| formula | symmetry | case | functional | γ_surf [J/m²] |
|---|---|---|---|---|
| (11-20) In4NPAs2 surface | R3m | 4.1-Å-thick slab | PET-OMat-S (machine-learned potential) | 0.29 |